Computed values

[rev-vdW-DF2] SiH2N(C(CH3)(NCH(CH3)2))(CH(CH3)2) adsorbed on Co/Si-terminated CoSi2(110): shortest adsorbate-to-substrate N–Si bond distance = 1.93 Å, shortest adsorbate-to-substrate N–Co bond distance = 2.12 Å, shortest adsorbate-to-substrate Si–Co bond distance = 2.23 Å, shortest Si(adsorbate)–Si(surface) bond length = 2.90 Å, d_max(C-C) within the adsorbate = 1.53 Å, d_max(C-N) within the adsorbate = 1.52 Å
[rev-vdW-DF2] CH₃N on Si-terminated TiSi(210) (b < c < a setting): shortest adsorbate-to-substrate N–Si bond distance = 1.79 Å, shortest adsorbate-to-substrate N–Ti bond distance = 2.05 Å, C–H bond length in the adsorbate = 1.10 Å, C–N bond length in the adsorbate = 1.47 Å
[rev-vdW-DF2] NO* on Ni/Si-terminated NiSi(111): shortest adsorbate-to-substrate N–Si bond distance = 1.79 Å, shortest adsorbate-to-substrate O–Si bond distance = 1.78 Å, shortest adsorbate-to-substrate O–Ni bond distance = 2.14 Å, N–O bond length in the adsorbate = 1.49 Å
[rev-vdW-DF2] NH adsorbed on the Si-terminated TaSi₂(101̄2) surface (remark: the surface itself rearranges): shortest adsorbate-to-substrate N–Si bond distance = 1.81 Å, shortest adsorbate-to-substrate N–Ta bond distance = 2.16 Å, N–H bond length in the adsorbate = 1.02 Å